First-principles data

Compound & Symmetry & Method & Result \\
\hline
Lu2Si4TaNbO16 & P-4m2 & HSE06@PBE & calculated largest gap near EF 4.790 eV; calculated E_gap (HOMO-LUMO) 4.790 eV \\
AuCuSn2 & Pnnm, no. 58 & SevenNet-l3i5 (machine-learned potential) & Hill shear modulus 17.49 GPa; VRH-averaged elastic modulus E 48.68 GPa \\